PbGeSi14 (space group No. 111), +1.6% uniaxial deformation along [001], cell otherwise fixed by PBE -> average nearest-neighbor distance ⟨d_NN⟩ 2.413 Å, shortest Si–X distance (X in the first shell) 2.390 Å, longest Si bond length in the first coordination shell 2.610 Å
1T-platinum diselenide, applied [1-100]–[0001] shear of +0.75% by PBE+D3(BJ) -> average nearest-neighbor distance ⟨d_NN⟩ 2.525 Å, shortest Pt–X distance (X in the first shell) 2.525 Å, longest Pt bond length in the first coordination shell 2.528 Å
Nb2WMoS8 (space group Pmm2), +2% biaxial strain in the (010) plane, other dimensions held by r2SCAN+D3(BJ) -> average nearest-neighbor distance ⟨d_NN⟩ 2.431 Å, shortest W–X distance (X in the first shell) 2.414 Å, longest W bond length in the first coordination shell 2.436 Å
AlMo4C3 (space group No. 194), with the lattice vectors of Nb4AlC3 by r2SCAN -> average nearest-neighbor distance ⟨d_NN⟩ 2.253 Å, average distance from the Mo site to its first coordination shell 2.186 Å
Er2CuAl3 (space group R-3m), +1.6% uniaxial strain along [0001], other dimensions held by LDA -> average nearest-neighbor distance ⟨d_NN⟩ 2.814 Å, shortest Cu–X distance (X in the first shell) 2.657 Å, longest Cu bond length in the first coordination shell 2.657 Å
LiV2O4 (space group Fd-3m), +1.5% biaxial strain in the (001) plane, other dimensions held by r2SCAN -> average nearest-neighbor distance ⟨d_NN⟩ 1.965 Å, shortest Li–X distance (X in the first shell) 1.961 Å, longest Li bond length in the first coordination shell 1.961 Å
B4N3P (space group No. 8), applied [010]–[100] shear of +2.4% by r2SCAN -> average nearest-neighbor distance ⟨d_NN⟩ 1.625 Å, shortest B–X distance (X in the first shell) 1.580 Å, longest B bond length in the first coordination shell 1.796 Å
Ta2LiRbO6 (space group No. 65), with the lattice vectors of KLiTa2O6 by PBEsol -> average nearest-neighbor distance ⟨d_NN⟩ 2.131 Å, mean bond length between the Rb site and its 12 nearest neighbours 2.813 Å